compound & symmetry & theory & remark & enthalpy of formation [eV per atom] & measured \\
\hline
tetragonal GeO$_{2}$ & - & PBEsol & - & -1.7 & formation enthalpy -580 kJ/mol (tetragonal, 298 K) \\
monoclinic Hf$_{6}$Al$_{2}$CN & C2/m & revPBE & doubtful: it includes the strain energy of another functional's geometry & -0.8 & - \\